europium tin oxide (Eu2Sn2O7) [Fd-3m], Eu-151 Mossbauer data by r2SCAN => europium isomer shift referenced to EuF3 0.7 mm/s